Computed values

r²SCAN+rVV10 gives CsRb2PaS4 (space group C2/m) an electron effective mass along the b axis of 2.6 m0.

r2SCAN gives TaMo7 (space group Immm) a smallest molybdenum–molybdenum separation d_min of 2.70 angstrom and a first-neighbor distance r(Ta–Mo) of 2.74 angstrom.

r2SCAN gives Sc2PdGa2 (space group C2/m) an average QTAIM atomic volume of Sc of 12.2 Å^3, an average QTAIM atomic volume of Pd of 23.6 Å^3 and an average QTAIM atomic volume of Ga of 22.4 Å^3.

r²SCAN+U gives ZrVF6 (space group Fm-3m) a magnitude of e²qQ/h at the V site of 0.021 MHz, a frequency of the uppermost V NQR line of 0.005 MHz, an electric field gradient V_zz at F of 6.55 ×10²¹ V/m² and a F quadrupolar asymmetry parameter η_Q of 0.00.

r2SCAN predicts that HfNiPtCu (space group I-4m2) has an average QTAIM atomic volume of Hf of 12.1 Å^3, an average QTAIM atomic volume of Ni of 12.8 Å^3, an average QTAIM atomic volume of Pt of 20.0 Å^3 and an average QTAIM atomic volume of Cu of 12.4 Å^3.

r²SCAN+rVV10 gives KAgSn2Br6 (space group P1) a n(Sn 5p) per atom summed over filled states of 1.5, a n(Br 4p) per atom summed over filled states of 5.4 and a DOS-weighted average of E − E_VBM over occupied Br 4p states of -2.26 eV.

r2SCAN predicts that K2SrCdF6 (space group P21/c) has a cell volume per atom of 18 Å^3/atom.

r²SCAN+rVV10 predicts that KBa4Sb3O (space group I4/mcm) has a m_e* of 0.84 m0.

r2SCAN predicts that Li2CuAl2 (space group R-3m) has a colour parameter L* of 79, a color coordinate a* of -5, a CIE b* of -1 and a CIELAB chroma of 5.

r2SCAN gives BaMg2RhGa (space group P4/mmm) an average QTAIM atomic volume of Ba of 30.7 Å^3, an average QTAIM atomic volume of Mg of 10.9 Å^3, an average QTAIM atomic volume of Rh of 46.3 Å^3 and an average QTAIM atomic volume of Ga of 26.2 Å^3.

r2SCAN predicts that HfCo2Ga5 (space group I4/mmm) has a cell volume per atom of 14 Å^3/atom.

r²SCAN+SOC predicts that Ca4Bi2O9 (space group P-3c1) has a bandgap (r2SCAN, SOC included) of 2.12 eV.

r2SCAN predicts that V3AuN (space group Imma) has a D(E_F) with spin-orbit interaction of 0.53 per eV per atom.

r²SCAN shifted to the HSE06 gap predicts that BaCl2F8 (space group I-4) has a direct absorption edge (α = 1 μm⁻¹) of 5.55 eV, a computed energy difference ΔE (absorption onset minus band gap) of 0.07 eV, a direct absorption edge (α = 10 μm⁻¹) of 6.41 eV, an α_dir(589 nm) of 0.00 per μm and an ideal solar cell efficiency for a 0.5 μm thick absorber with direct absorption only of 0.0 %.

r2SCAN gives La4IrGa3 (space group Pmm2) a σ_abs/V for a small spherical nanoparticle in water at λ = 400–700 nm of 17 μm²/μm³ and a σ_abs/V for a small spherical nanoparticle in water at λ = 700–1350 nm of 5.6 μm²/μm³.

r²SCAN+U gives FeV(PO4)2F2 (space group P-1) a m_e* of 4.50 m0.